Benchmark for hcp Ho (P63/mmc)

Young's modulus. Calculations give 68.6 GPa with GGA-PBEsol, 67.5 GPa with rev-vdW-DF2, 70.4 GPa with DFT-LDA, 71.2 GPa with revPBE+D3, 62.4 GPa with BLYP, 76.4 GPa with LAK, 74.1 GPa with r2SCAN meta-GGA, 71.4 GPa with MS2, 67.3 GPa with RPBE, 74 GPa with OFR2, 68.1 GPa with revPBE, 69.4 GPa with GGA-PBE, 75.9 GPa with r²SCAN+rVV10 and 66 GPa with optB88-vdW. Measurements give 67.1 GPa (hcp), 66.9 GPa (polycrystal, 298 K) and 64.8 GPa (hcp, 298 K).

C11. Calculations give 89.1 GPa with r²SCAN+D3, 79.6 GPa with GGA-PBE, 89.8 GPa with LAK, 75 GPa with vdW-DF2, 78.3 GPa with revPBE+D3, 76.1 GPa with GGA-PBEsol, 76.3 GPa with vdW-DF-cx, 85.8 GPa with OFR2, 76.4 GPa with optB86b-vdW, 87.3 GPa with r2SCAN meta-GGA, 83.6 GPa with DFT-LDA, 88 GPa with r²SCAN+D4, 76.8 GPa with AM05 and 75.8 GPa with vdW-DF3-opt2. Experiment gives 76.5 GPa (hexagonal, single crystal, 298 K).

Density. Calculations give 8.62 g/cm³ with r2SCAN meta-GGA. Measurements give 8.8 g/cm³ (298 K).